Computed values

CaPdPt2O6 [Cmmm, #65] by DFT (r2SCAN) => Pt a-axis RMS displacement at 298 K 0.048 Å, r.m.s. amplitude of vibration of platinum parallel to the b axis at 298 K 0.054 Å, u_rms of Pt along c at 298 K 0.051 Å, O a-axis RMS displacement at 298 K 0.066 Å, r.m.s. amplitude of vibration of oxygen parallel to the b axis at 298 K 0.067 Å, u_rms of O along c at 298 K 0.072 Å